Q: What does PBE0-D3(BJ) give for the gas-phase reaction PtCl4 → PtCl3 + Cl?
A: The Pt-Cl bond length to the leaving ligand in the reactant is 2.221 Å, the summed Wiberg-Mayer bond order to the departing ligand is 0.72, the relaxed force constant of the dissociating bond is 275 N/m, the Bader charge of the leaving ligand in the reactant is -0.25 e and the vertical electronic dissociation energy (unrelaxed fragments) is 206 kJ/mol.